YMnGa4 in #51 by r2SCAN + spin-orbit coupling → orbital moments (spins along c, Y) -0.004 μB, orbital moments (spins along c, Mn) 0.024 μB, orbital moments (spins along b, Y) -0.001 μB, orbital moments (spins along b, Mn) 0.015 μB
NiPd4Au3 in #139 by r2SCAN + spin-orbit coupling → magnetic anisotropy constant 0.018 MJ/m³, magnetic anisotropy energy 0.014 meV per magnetic atom, spin magnetisation 0.16 T
La2ZnO4 in C2/m, electrons by r2SCAN + spin-orbit coupling → Seebeck coefficient at 600 K (doping 1e+21 per cm³) -27 μV/K
CuNb3O8 in #14, H_i defect by DD-RSH-CAM (remark: further charges may be stable) → transition level above valence band (+1/0) 1.91 eV, transition level below conduction band (+1/0) 0.63 eV
Nb5Cr4Mn in #123 by r2SCAN + spin-orbit coupling → magnetic anisotropy constant 0.18 MJ/m³, magnetic anisotropy energy 0.041 meV per magnetic atom, magnetic anisotropy field 1.9 T, magnetic hardness parameter 2.03, bound on the energy product 11 kJ/m³
As2TeSe2 in #12, V_Te defect, defect formation energy minimized over growth conditions by r2SCAN+rVV10 with HSE06 band edges (remark: further charges may be stable; From another starting structure this defect rearranged the whole cell, so a lower form exists, its energies are upper limits, and its levels may be wrong. But that is only a suspicion, since that run was in the first supercell, whose crystal had moved, and may have been on another site) → formation energy with Fermi level at valence band top (charge +2) 0.47 eV, formation energy with Fermi level at valence band top (charge +1) 1.05 eV, formation energy with Fermi level at valence band top (charge 0) 1.35 eV
LaIrAl in Pnma by r2SCAN → field gradient Vzz (Ir) 29.7 ×10²¹ V/m², field gradient's asymmetry (Ir) 0.51
Mg5IrPt4 in #123 by r2SCAN → field gradient Vzz (Ir) 3.24 ×10²¹ V/m², field gradient's asymmetry (Ir) 0.00, quadrupole coupling size (Ir) 63.8 MHz, highest NQR line (Ir) 31.9 MHz
eldfellite (NaFe(SO4)2), at a temperature of 300 K by r2SCAN+U → lattice thermal conductivity (a) 1.8 W/(m K), lattice thermal conductivity (b) 3.3 W/(m K), lattice thermal conductivity (c) 1.2 W/(m K)
SrCuAu2 in #166, 197Au Mössbauer effect by r2SCAN → quadrupole splitting (Au) 2.14 mm/s, field gradient Vzz (Au) 20.1 ×10²¹ V/m², field gradient's asymmetry (Au) 0.00
KAu(SO4)2 in C2/c, 197Au Mössbauer spectrum by r2SCAN → quadrupole splitting (Au) 0.57 mm/s, field gradient Vzz (Au) 5.27 ×10²¹ V/m², field gradient's asymmetry (Au) 0.33
YVO3 in #14 by r2SCAN+U → shear modulus 94.7 GPa, Young's modulus 245 GPa, Poisson ratio 0.29, density 5.55 g/cm³, hydrostatic bulk modulus 198 GPa, universal anisotropy index 0.14
BaSr2Ge in #63 by r2SCAN → states at Fermi level 0.28 per eV per atom, unenhanced Sommerfeld coefficient 2.64 mJ/(mol K²)
BaSr4Ir in #12 by r2SCAN → field gradient Vzz (Ba) 1.73 ×10²¹ V/m², field gradient's asymmetry (Ba) 0.02, quadrupole coupling size (Ba) 9.85 MHz, highest NQR line (Ba) 4.93 MHz, field gradient Vzz (Ir) -11.2 ×10²¹ V/m², field gradient's asymmetry (Ir) 0.26
La4NiPt in #11 by r2SCAN → net magnetic moment 0.00 μB per atom
Pd4CuAu4 in #139, 197Au Mössbauer effect by r2SCAN → quadrupole splitting (Au) -0.52 mm/s, field gradient Vzz (Au) -4.91 ×10²¹ V/m², field gradient's asymmetry (Au) 0.10